DFT results

scandium(III) sulfide (C2/c) was studied in DFT-r2SCAN, where its bulk modulus equals 65 GPa.